{"compound": "YTiPt4Al2", "space_group": "P-6m2", "system": "on the lattice of YScPt4Al2", "method": "HSE06", "computed bandgap [eV]": 0.0}
{"compound": "GaBr₂I", "space_group": "P6₃/mmc, no. 194", "method": "HSE06", "remark": "doubtful: it relaxed to a cell whose proportions differ from the given one's by over 8%", "computed bandgap [eV]": 2.2}
{"compound": "Ca₃PbF₈", "space_group": "Pm3̄m, no. 221", "system": "(001) in-plane biaxial strain of -0.8%", "method": "HSE06", "computed bandgap [eV]": 6.4}
{"compound": "MgAl₂GeN₄", "space_group": "I4̄2m, no. 121", "method": "DD-RSH-CAM", "computed bandgap [eV]": 5.4}
{"compound": "CaMgZn₂In", "space_group": "I4̄m2, no. 119", "system": "fixed CaMgZn₂Al cell", "method": "HSE06", "computed bandgap [eV]": 0.0}
{"compound": "Pd₂In₃", "space_group": "P3̄m1, no. 164", "system": "+2% axial strain in the [112̄0] direction", "method": "HISS", "computed bandgap [eV]": 0.0}
{"compound": "Cd4SSe3", "space_group": "R3m", "method": "GW (G0W0 from HSE06)", "computed bandgap [eV]": 1.8}
{"compound": "Fr2KInH2F4", "space_group": "I4/mmm", "method": "MS-PBEl", "computed bandgap [eV]": 5.2}
{"compound": "MgSnO₃", "space_group": "P2₁/m, no. 11", "method": "HSE06", "computed bandgap [eV]": 4.1, "experiment": "MgSnO3 (phase not stated): optical gap = 3.38 eV (film, direct allowed, spray-deposited from 1:1 Mg:Sn solution, annealed at 500 C, Tauc plot)"}
{"compound": "TaSe2H", "space_group": "Cm", "method": "r²SCAN+rVV10", "computed bandgap [eV]": 1.9}
{"compound": "ScNb₂Mn₃", "space_group": "P4/mmm, no. 123", "method": "r²SCAN", "computed bandgap [eV]": 0.0}
{"compound": "TiIrPt₂", "space_group": "P4/mmm, no. 123", "method": "HSE06", "computed bandgap [eV]": 0.0}
{"compound": "In₅Sb₃Se₃", "space_group": "Pmm2, no. 25", "method": "HSE06", "computed bandgap [eV]": 0.4}
{"compound": "SrYScTe₄", "space_group": "P2/m, no. 10", "method": "AM05", "computed bandgap [eV]": 0.5}
{"compound": "AgPbAlTe₃", "space_group": "Cm, no. 8", "method": "HSE06", "computed bandgap [eV]": 1.5}
{"compound": "Zn2SnSiN4", "space_group": "I-4", "method": "DD-RSH-CAM", "computed bandgap [eV]": 3.3}
{"compound": "CaMgTi2O6", "space_group": "R3", "method": "DSH", "computed bandgap [eV]": 6.5}
{"compound": "MgRuNiAl", "space_group": "F4̄3m, no. 216", "method": "HSE06", "computed bandgap [eV]": 0.0}